* the reaction RuCp(CO)* → Ru(CO)* + (Cp)* on Ru(0001): rev-vdW-DF2 (remark: this method missed its lab check; close to its periodic image, so may depend on the cell's size; DFT didn't follow the whole path) transition-state energy relative to the adsorbed reactant 0.68 eV
* reaction chain-C6* → CCCCC* + C* on Si-terminated MnP-type RhSi(011) (axes b < a < c), chain-C6: a chain of bare carbon atoms: rev-vdW-DF2 (remark: this method missed its lab check) transition-state energy relative to the adsorbed reactant 2.15 eV